Computed values

Within r2SCAN, RuBe7Ge8As16 [P1] is found to have a net magnetic moment μ of 0.00 μB/atom.
Within HSE06, stannite Cu2CdGeSe4 [I-42m] is found to have a net magnetic moment μ of 0.00 μB/atom.
Within HSE06, orthorhombic CaTm₂Ge₄O₁₂ [No. 67] (remark: 4f moments left out) is found to have a net magnetic moment μ of 0.00 μB/atom.
trigonal In₂CrTe₄ [No. 164] was studied in r2SCAN+rVV10 (remark: the magnetic order is undecided), where its net magnetic moment μ equals 0.56 μB/atom.
rhombohedral Sc₆O [No. 148] was studied in r2SCAN+rVV10 (remark: the magnetic order is undecided), where its net magnetic moment μ equals 0.55 μB/atom.
monoclinic ordered Mg₀.₂₅Zn₀.₇₅O [No. 8] was studied in r2SCAN+rVV10, where its net magnetic moment μ equals 0.00 μB/atom.
Ca2Mn3O8 [C2/m] was studied in r2SCAN+U (remark: the magnetic order is undecided), where its net magnetic moment μ equals 0.69 μB/atom.
Within r2SCANh, triclinic Ca₇Pd₈ScTe₈O₄₈ [No. 1] (remark: the magnetic order is undecided) is found to have a net magnetic moment μ of 0.01 μB/atom.
triclinic Pm₁₆TeSe₇O₄₈ [No. 2] was studied in r2SCAN (remark: 4f moments left out), where its net magnetic moment μ equals 0.00 μB/atom.
monoclinic lutetium tantalate (LuTaO₄) [No. 13] was studied in HSE06, where its net magnetic moment μ equals 0.00 μB/atom.
rhombohedral calcium nitride bromide (Ca₂NBr) [No. 166] was studied in r2SCAN, where its net magnetic moment μ equals 0.00 μB/atom.
Within r2SCAN+rVV10, AgFeMo2O8 [P2/c] is found to have a net magnetic moment μ of 0.00 μB/atom.
rhombohedral ErZrN₂ [No. 166] was studied in r2SCAN (remark: 4f moments left out), where its net magnetic moment μ equals 0.00 μB/atom.
CdGaSbTe [Pmn21] was studied in HSE06+D3, where its net magnetic moment μ equals 0.00 μB/atom.
Within r2SCAN, rhombohedral Ti₁₅SbS₃₂ [No. 166] is found to have a net magnetic moment μ of 0.00 μB/atom.
Within r2SCAN, Li2SrSnO4 [I-42m] is found to have a net magnetic moment μ of 0.00 μB/atom.
orthorhombic KAuS [No. 63] was studied in r2SCAN+rVV10, where its net magnetic moment μ equals 0.00 μB/atom.
Within r2SCAN, quadruple perovskite LaCu₃Cr₄O₁₂ is found to have a net magnetic moment μ of 0.00 μB/atom.
SrSc2O4 [Cmcm] was studied in r2SCAN+rVV10, where its net magnetic moment μ equals 0.00 μB/atom.
Within r2SCAN+U, tetragonal MgTi₂O₄ [No. 88] is found to have a net magnetic moment μ of 0.00 μB/atom.
Within r2SCAN, orthorhombic Ho₈CoCu₈Pb₇ [No. 42] (remark: 4f moments left out; the magnetic order is undecided) is found to have a net magnetic moment μ of 0.02 μB/atom.
Al4Sb3As [P-43m] was studied in HSE06+D3, where its net magnetic moment μ equals 0.00 μB/atom.
Within HSEsol, triclinic Mg₁₅Cd₈ZnTe₈Se₁₆ [No. 1] is found to have a net magnetic moment μ of 0.00 μB/atom.
orthorhombic RbPtSn₂ [No. 63] was studied in r2SCAN+rVV10, where its net magnetic moment μ equals 0.00 μB/atom.